amorphous HfO₂ with 6.7×10¹⁴ OH/cm², reaction O-H* + SiMe2(tBu)(NMe2) → O-SiMe2(tBu)* + HNMe2 (SiMe2(tBu)(NMe2) = (tert-butyl)(dimethylamino)dimethylsilane), simulation cell cross-section 1.19 nm²; rev-vdW-DF2//r2SCAN+rVV10 (remark: r2SCAN+rVV10 missed its lab check on barriers; one patch of a glass that a learned potential made); activation energy Ea referenced to the adsorbed state 1.24 eV; transition-state level, with the zero of energy at the separated reactants 0.27 eV
perovskite SrTiO3 with 1 Ce for Ti in 8 formula units, stress-free, space group R3; GGA-PBEsol (remark: not checked against measurements); lowest zone-centre optical mode frequency (40-atom cell, LO–TO splitting neglected) 74 cm^-1; highest optical phonon frequency at q = 0 (40-atom cell, no non-analytical correction) 794 cm^-1
first intermediate in the aqueous cleavage of the Si-O bond of SiF3-OSi(NH2)3 (a cluster model of silicon oxynitride) by HF, 3 further explicit waters, etchant at 1 mol/L, associative path; at this point: adduct; ωB97M-V/SMD//B3LYP-D4; Si–O(leaving group) Wiberg bond index 0.69; IAO partial charge of the central Si 2.04 e; IAO-derived partial atomic charge on the O being displaced -1.02 e
CH2CO adsorbed on Ni-terminated δ-Ni2Si(100) (axes b < a < c); RPBE//rev-vdW-DF2 (remark: the same calculation in rev-vdW-DF2 missed its lab check on binding energies); ΔG of adsorption at 200 °C and a pressure of 10 Pa, harmonic adsorbate model 0.63 eV; ΔG of adsorption at 300 °C and a pressure of 10 Pa, harmonic adsorbate model 0.89 eV; ΔG of adsorption at 400 °C and a pressure of 10 Pa, harmonic adsorbate model 1.15 eV